{"compound": "Hf₀.₅Zr₀.₅O₂ (polar orthorhombic Pca2₁) doped with Mg on 3.12% of the cation sublattice and charge-balanced by vacancies on 1.56% of O sites", "system": "(111) film, in-plane biaxial strain 0%, a single quasi-random Zr₁₆Hf₁₅MgO₆₃ configuration", "method": "r²SCAN+rVV10", "mean qB(Mg) [e]": 1.77, "mean qB(Hf) [e]": 2.73, "mean qB(Zr) [e]": 2.69, "mean qB(O) [e]": -1.36}
{"compound": "charge-compensated Mg-doped tetragonal HfO₂ (P42/nmc) with Mg on 3.12% of cation sites and vacancies on 1.56% of O sites", "system": "-1% biaxial strain relative to the polar phase's (111) plane, lowest-energy orientation for this phase, one Hf₃₁MgO₆₃ SQS cell", "method": "r²SCAN+rVV10", "remark": "the tetragonal cell is distorted, and is tetragonal only on average", "mean qB(Mg) [e]": 1.77, "mean qB(Hf) [e]": 2.73, "mean qB(O) [e]": -1.37}